Computed values

According to r2SCAN+rVV10, C₆H₁₁BrN₂O [P-1] has an elastic constant (C44) of 11.6 GPa, an elastic constant (C55) of 3.4 GPa, an elastic constant (C66) of 4.5 GPa, an elastic constant (C14) of -1.5 GPa, an elastic constant (C15) of 1.0 GPa and an elastic constant (C16) of -0.3 GPa.
According to r2SCAN meta-GGA, Sc3Pd2Al7 [R-3m] has a volume of 17.3 Å³/atom.
At the HSE06 hybrid DFT level, Na₃LaPu₂Te₆ [C2/m] shows a computed band gap of 1.44 eV.
According to r2SCAN+U+rVV10, NaTl2TiCl6 [P-1] has a formation energy of -1.67 eV/atom.